| formula | space group | system | method | remark | result |
|---|---|---|---|---|---|
| interstitial Ir in amorphous HfO₂ | - | charge -1, Fermi level at mid-gap, mean over cells' lowest sites | PBEsol on r²SCAN geometries | not checked against measurements; a learned potential made the glass; the glass settled further in some cells | solution energy (against bulk Ir) 3.80 eV; solution energy (against a free Ir atom) -4.58 eV |
| Si-I | - | C_Si–Au_Si complex, charge +1, Cs but nearly C3v symmetry, local vibrational mode: the highest of 2, mainly a stretch of Si-C | PBEsol at r²SCAN's lattice | - | harmonic wavenumber (64-site cell, one k-point) 691 cm-1 |
| InGaZnO₄ in the amorphous state | - | O atom (neighbours Ga at 1.85 Å (which has 4 O), Ga at 1.90 Å (3 O), Zn at 2.27 Å (5 O), In at 2.36 Å (5 O); 2.69 Å from the defect) at an O vacancy (charge +1; the missing O was bonded to 2 In and 1 Ga; nearest metals Ga at 1.9 Å, In at 2.1 Å, In at 3.0 Å, Ga at 3.7 Å and Ga at 3.7 Å) | LAK on r²SCAN geometries | a learned potential made the glass; it may ionize in a larger cell; this form is never the stable one in HSE06 | net s spin on the atom (in its PAW sphere) 0.014 electrons; net p spin on the atom (in its PAW sphere) 0.071 electrons |
| gaseous SF4 | - | name: sulfur tetrafluoride | r²SCAN-D4//ωB97X-D3(BJ) | - | adiabatic ionization energy 11.44 eV |
| hydroxylated (110) face of rutile SnO₂ with 4.7 terminal OH and 4.7 bridging OH per nm² | - | reaction O-H* + ZnCl2 → O-ZnCl* + HCl (first ligand exchange), 1.29 nm² cell | HSE06-D3(BJ)//r²SCAN+rVV10 | r2SCAN+rVV10 missed its lab check on barriers; a higher saddle may lie on the way; sensitive to the slab's thickness | activation barrier (from the adsorbed state) 1.24 eV; transition-state energy (relative to the separated reactants) -0.46 eV; reverse barrier (from the adsorbed products) 0.22 eV; overall barrier (largest rise from any state to a later one, desorption included) 1.53 eV |
| a single Mo adatom at a close-packed step, with Ag in every second site of its edge, of Mo(110) | - | - | r²SCAN+rVV10 | this method missed its lab check on metal adatoms; the adatom is metastable, as it's lower once it enters or rearranges the surface; the slab's magnetism may be an artefact; the added element's arrangement is assumed | adsorption energy at the step's foot, from the free atom (negative if bound) -5.472 eV |
| monoclinic HfO₂ | P2₁/c, no. 14 | Mg_Hf–C_O complex, in its lowest form at each charge | r²SCAN | the supercell may bias an open shell's anisotropy; not checked against measurements | slope of the formation energy with tensile biaxial strain in the (001) plane (charge +1, Fermi level at the valence band top) 14 meV/%; slope of the formation energy with tensile strain under uniaxial stress along [100] (charge +1, Fermi level at the valence band top) -52 meV/% |
| C-doped puckered GeSe monolayer, C on the Se sublattice, free-standing | - | - | r²SCAN+rVV10 | a lower bound, as the guest's own compounds aren't counted; not checked against measurements | formation energy when neutral (Ge-rich, with C from graphite) 3.65 eV; formation energy when neutral (Se-rich, with C from graphite) 3.82 eV |
| bare monoclinic ZrO2(-111) | - | surface O atom (bonded to H and 2 Zr; 0.1 Å above the adsorbate-free surface's top heavy atom) beside reacted H2O2 (split into HO2 (on Zr) and H (on O)), coverage 0.75 per nm² | r²SCAN on r²SCAN+rVV10 geometries | other products may be lower | Bader charge of O (ground state) -1.32 e; Bader charge of O (with the core hole, counting its charge) -0.87 e |
| orthorhombic Ni1 Si1 | Pmmn, no. 59 | (101) top surface, current along [010], single crystal with fully diffuse surfaces, with the a axis shorter than b | r²SCAN + a Boltzmann size-effect model | not checked against measurements; its bulk resistivity comes from a calculation that missed its lab check | square-wire resistivity at 295 K (5 nm wide) 42.1 μΩ cm; square-wire resistivity at 295 K (10 nm wide) 26.3 μΩ cm; square-wire resistivity at 295 K (20 nm wide) 18.2 μΩ cm |
| bare Cu(111) | - | reaction [CHO2]* + HfCl4 → Cl* + [CHO2]HfCl3* at a full inhibitor layer of HCOOH (bound by HCOOH → CHO2* + ½ H2; 6.7 per nm²), 1.48 nm² cell, gas at 10 Pa | transition-state theory on r²SCAN+rVV10 | not checked against measurements; the product can fall back, so it assumes a further step that takes 1 s; with estimated vibrations | log10 of the net rate per site in s⁻¹, ignoring competing reactions (150 °C) 4.1; log10 of the net rate per site in s⁻¹, ignoring competing reactions (250 °C) 4.0; log10 of the net rate per site in s⁻¹, ignoring competing reactions (350 °C) 3.6 |
| GeO⁻ formation through loss of neutral OH in DEA to gaseous GeO(OH) | - | - | PBE0-D3(BJ)//ωB97X-D3(BJ) | not checked against measurements | thermochemical threshold energy at 0 K 1.40 eV |
| amorphous TiO₂ with 4.1 OH/nm² | - | reaction O-H* + HfCl4 → O-HfCl3* + HCl at a full inhibitor layer of bis(dimethylamino)dimethylsilane (bound by SiMe2(NMe2)2 + H* → SiC4H12N* + C2H7N; 2.0 per nm²), 1.46 nm² cell | r²SCAN+rVV10 | not checked against measurements; from a constrained structure, not a true saddle; one patch of a glass that a learned potential made; the products lie above the transition state | transition-state energy (relative to the separated reactants) -0.65 eV; shift of the transition-state energy by the inhibitor (inhibited less uninhibited surface, each at its best site) 0.82 eV |
| amorphous phase of In-Ga-Zn-O with 1:3:2 cation stoichiometry | - | O atom (bonded to 2 Ga and 2 Zn; 2.84 Å from the defect) at interstitial H (charge +1; as a hydroxyl; nearest metals Zn at 2.4 Å, In at 2.5 Å, In at 2.8 Å, Ga at 2.9 Å and Zn at 2.9 Å) | r²SCAN | not checked against measurements; a learned potential made the glass; without the cell's charged background, about 0.2 eV higher per unit of positive charge; with the core hole its sign may differ | initial-state O 1s binding-energy shift (relative to its element's mean in the defect-free film) 0.23 eV; initial-state O 1s binding-energy shift (relative to the same atom without the defect) 0.10 eV |
| pyridine adsorbed on bare In0.5Ga0.5As(110) | - | coverage 0.69 per nm², intact | RPBE-D3//r²SCAN+rVV10 | the same calculation in r2SCAN+rVV10 missed its lab check; the alloy is an ordered stand-in | adsorption energy (negative if bound) -1.02 eV |
| the reaction BO* → B* + O* on Si-terminated NbSi2(10-12) | - | - | harmonic transition-state theory on rev-vdW-DF2 | this method missed its lab check on barriers; the surface itself rearranges | log10 of the backward rate constant in s⁻¹ (300 °C, per site at unit coverages) 1.2 |
| gaseous RhF2(OH)⁻ | - | doublet, anion of: difluoro(hydroxo)rhodium | ωB97X-D3(BJ) | - | zero-point energy 0.458 eV; lowest harmonic wavenumber 132 cm-1; highest harmonic wavenumber 3811 cm-1 |
| amorphous In-Ga-Zn oxide (In:Ga:Zn = 2:3:1) | - | O atom (bonded to 2 In and 1 Ga at 1.87 to 2.14 Å), defect-free, quenched sample 2 | r²SCAN | such values missed their lab check; a learned potential made the glass | quadrupole coupling C_Q of ¹⁷O -4.16 MHz; field-gradient asymmetry η 0.89 |
| amorphous phase of In-Ga-Zn-O with 1:3:6 cation stoichiometry | - | Zn atom (bonded to 4 O; 2.18 Å from the defect) at an O vacancy holding one H (charge +1; as H on metal; the missing O was bonded to 2 In, 1 Ga and 1 Zn; nearest metals In at 1.8 Å, Zn at 2.2 Å, Ga at 2.2 Å, In at 2.5 Å and Zn at 3.4 Å) | r²SCAN | such values missed their lab check; a learned potential made the glass; includes a lasting rearrangement of the glass | quadrupole coupling C_Q of ⁶⁷Zn 25.0 MHz; field-gradient asymmetry η 0.59 |
| stack of orthorhombic Hf0.5Zr0.5O2 between W(001) electrodes with 6.0 more O per nm² | - | interface 2 | LAK | one small model of the interface; the same calculation in HSE06 failed its lab check on electron barriers | hole barrier from the Fermi level to the oxide's VBM 2.84 eV |
| orthorhombic Ge1 Sc1 | Cmcm, no. 63 | - | r²SCAN | not checked against measurements | ballistic conductance per area (across the (001) plane) 0.779 ×10¹⁵ S/m²; ballistic conductance per area (across the (100) plane) 0.231 ×10¹⁵ S/m²; ballistic conductance per area (across the (010) plane) 0.316 ×10¹⁵ S/m²; ballistic conductance per area (across the (110) plane) 0.253 ×10¹⁵ S/m²; ballistic conductance per area (across the (101) plane) 0.580 ×10¹⁵ S/m²; ballistic conductance per area (across the (011) plane) 0.732 ×10¹⁵ S/m² |
| zinc-doped ZrO₂ in the polar Pca2_1 phase, Zn on 9.38% of cation sites with compensating V_O on 4.69% of O sites | - | stress-free, one quasi-random Zr29Zn3O61 cell | HSE06 | - | mean static permittivity (at fixed strain) 24.2; static permittivity along the long axis a (at fixed strain) 21.6; static permittivity along b (at fixed strain) 24.7; static permittivity along the polar axis c (at fixed strain) 26.4 |
| the aqueous cleavage of the Si-O bond of Si(OH)3-OAs(OH)2 (a cluster model of arsenic-doped oxide) by HF with H3O⁺ | - | 3 further explicit waters, etchant at 1 mol/L, its parts already together, associative path | ωB97M-V/SMD//B3LYP-D4 | this method missed its lab check | Gibbs energy of the fourth transition state relative to the separated reactants (Si-O breaks, 25 °C) 21.0 kJ/mol; Gibbs energy of the product complex relative to the separated reactants (25 °C) -8.0 kJ/mol |
| CH₂ adsorbed on a bare TiN(100) slab | - | coverage 0.86 per nm², intact | r²SCAN+rVV10 | - | net Bader charge on the adsorbate -0.14 e; work function change on adsorption 0.07 eV; magnitude of the adsorbate's Hirshfeld spin moment 0.00 μB |
| zinc-blende GaAs | F-43m | Pd on Ga's site | DD-RSH-CAM | a charge may not be stable; a lower state may be missing | emission width at 300 K (electron capture at charge 0) 0.25 eV |
| splitting of Si(CH₃)(OH)₂–OSiH₃ (a cluster mimicking low-k organosilica) at the Si–O bond by HF₂⁻ under aqueous conditions | - | 3 further explicit waters, etchant at 1 mol/L, associative path | ωB97M-V/C-PCM//B3LYP-D4 | this method missed its lab check | Gibbs energy of the reactant complex relative to the separated reactants (25 °C) 12.8 kJ/mol; Gibbs energy of the first transition state relative to the separated reactants (Si-F forms and H transfer, 25 °C) 59.8 kJ/mol; Gibbs energy of the intermediate relative to the separated reactants (adduct, 25 °C) 48.9 kJ/mol; Gibbs energy of the second transition state relative to the separated reactants (Si-O breaks and H transfer, 25 °C) 56.4 kJ/mol; Gibbs energy of the product complex relative to the separated reactants (25 °C) 8.6 kJ/mol |
| amorphous In-Ga-Zn oxide (In:Ga:Zn = 3:2:1) | - | Ga atom (bonded to 4 O; 2.83 Å from the defect) at an O vacancy (charge 0; the missing O was bonded to 2 In and 1 Zn; nearest metals In at 1.6 Å, In at 2.3 Å, Ga at 2.8 Å, Zn at 2.9 Å and Ga at 3.4 Å) | LAK on r²SCAN geometries | such values missed their lab check; a learned potential made the glass | quadrupole coupling C_Q of ⁷¹Ga -17.6 MHz |
| gas-phase dissociative ionization e⁻ + GeMe(SiH3) → GeMe⁺ + SiH3 + 2 e⁻ | - | - | r²SCAN-D4//ωB97X-D3(BJ) | not checked against measurements | thermochemical threshold energy at 0 K 9.39 eV |
| reaction Rh(acac)(cod)(g) + 1/18 (CH3)3CNH2(g) → Rh(s) + 25/18 CH3CCH(g) + CH2CO(g) + 3 C2H4(g) + 1/18 HCN(g) + CO(g) | - | acac: acetylacetonate, cod: 1,5-cyclooctadiene | ωB97M(2) with measured sublimation enthalpies | the same calculation in ωB97M-V missed its lab check | reaction enthalpy at 298 K 5.95 eV |
| amorphous phase of In-Ga-Zn-O with 1:4:1 cation stoichiometry | - | O atom (bonded to 1 In and 2 Ga; 3.60 Å from the defect) at interstitial H (charge -1; as H on metal; nearest metals Zn at 1.6 Å, Ga at 1.8 Å, Ga at 2.7 Å, Ga at 3.4 Å and Ga at 3.4 Å) | r²SCAN | such values missed their lab check; a learned potential made the glass; usually not the lowest form at this charge | quadrupole coupling C_Q of ¹⁷O 4.04 MHz; field-gradient asymmetry η 0.51 |
| wurtzite AlN with 25% Mg and 25% Hf on the cation sublattice | - | stress-free, one quasi-random Al24Mg12Hf12N48 cell, uniform polarization reversal through the layered hexagonal structure | r²SCAN+rVV10 | not checked against measurements | switching barrier 37.3 meV per formula unit; energy of the reversed state relative to the start, with the dopants left in place -4.8 meV per formula unit; spontaneous polarization (half the charge switched along c) 101.1 μC/cm² |
| a Ga dangling bond (backed by two Sb and one O) near the interface of Al2O3 on Ga-terminated GaSb(001) | - | 0.2 Å into the GaSb from interface 1, the upper cation-terminated (001) face of GaSb against Al2O3, total charge 0, reaction: Ga• + H2 → Ga-H + H | HSE06 | one path at one site in one model; the released atom ends up bonded, not free; not checked against measurements | energy of the initial state relative to the neutral dangling bond alone and H2 in the gas 0.29 eV; energy of the transition state relative to the neutral dangling bond alone and H2 in the gas 1.63 eV; reaction energy from separated reactants to separated products 1.63 eV |